DFT results

| Formula | System | Functional | Remark | IR intensity per cell with the field normal to the surface [km/mol] |
|---|---|---|---|---|
| α-cristobalite SiO2(101) surface with 4.9 single silanol groups per nm² | band of the O-H stretch of weakly hydrogen-bonded OH bonded to Si (the lower in wavenumber of 2 such; 2 modes per cell) at the reacting site after the step O-H* + RuCpEt(CO)2 → O-Ru(C5H5)(CO)2* + C2H6, 1.6 nm² per periodic cell | r2SCAN+rVV10 | not checked against measurements; the product may have lower forms | 22 |
| Si(110) with adsorbed H covering the rest of the surface | band of the antisymmetric deformation of CH3 bonded to Si (2 modes per cell) at the reacting site after the step SiH3CH3(g) → SiH2CH3* + H* (at two bonded surface atoms (bare Ge and bare Ge)), 1.3 nm² per periodic cell | GGA-PBEsol | not checked against measurements; the product may have lower forms | 1.3 |
| (0001) surface of β-Si3N4 bearing 6.0 NH2 and 6.0 NH per square nanometer | band of the Si-N stretch of NH bonded to Hf and Si (one mode per cell) at the reacting site after the step N-Hf(NH2)(NEtMe)2* + NH3 → N-Hf(NH2)2(NEtMe)* + HNEtMe (earlier: Hf(NEtMe)4 binds at N-H and loses NEtMe as HNEtMe, then NH3 replaces the grafted group's NEtMe with NH2, releasing HNEtMe), 1.5 nm² per periodic cell | GGA-PBEsol | not checked against measurements; the product may have lower forms | 55 |